Crystal; System; Theory; Remark; a_iso(²⁷Al) [MHz]; ²⁷Al anisotropic hyperfine constant b (A∥ = a + 2b) [MHz]
AlN; aluminum-site phosphorus, charge -1, spin 1/2, about Cs symmetry, nucleus: Al with 4 N at 1.82 to 1.91 Å, 3.5 Å from the atom with the most spin, mean of 2 alike; PBEsol on HSE06 geometries; "this charge is never the stable one; the isotropic part lacks core polarization"; -5.95; -0.48
sapphire (Al2O3); pair made of an interstitial hydrogen atom and an oxygen vacancy, charge 0, spin 1/2, about C1 symmetry, nucleus: Al with 5 O at 1.87 to 2.02 Å, with the most spin; PBEsol on HSE06 geometries; "this charge is never the stable one; the isotropic part lacks core polarization"; 811; 26.8